Compound; Symmetry; Functional; Result
Tl2Cu2USe4; C2/m, no. 12; r²SCAN+rVV10; "effective electron mass at 8° to the a direction 2.2 m0; electron mass parallel to the b-axis 2.5 m0; conduction-band effective mass at 8° from the normal to the (001) plane 4.5 m0"
hexagonal phosphorus pentoxide; R3c, no. 161; r²SCAN+rVV10; "in-plane electron effective mass m*ab 0.69 m0; electron effective mass along c 0.66 m0"
Li3CeBi2Se6; C2/m; r²SCAN; "effective electron mass at 2° to the a direction 1.3 m0; electron mass parallel to the b-axis 1.9 m0; conduction-band effective mass at 2° from the normal to the (001) plane 2.4 m0"
CsPbYI6; P312, no. 149; r²SCAN+rVV10; "in-plane electron effective mass m*ab 3.2 m0; electron effective mass along c 35 m0"
C6H12ClNO3; P2_1, no. 4; r²SCAN+rVV10; "electron mass parallel to the b-axis 2.9 m0; electron effective mass at 7° from [10−1] 3.7 m0; electron effective mass at 8° from [101] 7.2 m0"
CaNb2N4; Cmcm, no. 63; r²SCAN; "effective mass of electrons along the crystallographic a axis 0.39 m0; electron effective mass along c 0.84 m0; electron mass parallel to the b-axis 0.90 m0"
C16H8F6; C2/c, no. 15; r²SCAN+rVV10; "electron mass parallel to the b-axis 2.6 m0; effective electron mass at 10° to the a direction 4.0 m0; conduction-band effective mass at 10° from the normal to the (001) plane 6.0 m0"
GdCu2InO4; P-3m1, no. 164; r²SCAN; "in-plane electron effective mass m*ab 0.41 m0; electron effective mass along c 1.5 m0"